Computed values

formula & symmetry & theory & Ag-site bond length averaged over the 8 nearest neighbours [Å] \\
\hline
monoclinic Au₃In₂Ag & C2/m, no. 12 & GGA-PBEsol & 2.995 \\
monoclinic AuAg₃Sn₄ & C2/m, no. 12 & GGA-PBEsol & 2.840 \\
monoclinic AgInSn & Cm, no. 8 & LDA & 2.832 \\